Calculated properties

crystal & symmetry & functional & density of states within about 0.2 eV of the Fermi energy [states/eV per atom] & mean Fermi speed [10⁵ m/s] \\
\hline
TiRu2Ag & Fm-3m & RPBE & 1.030 & 3.099 \\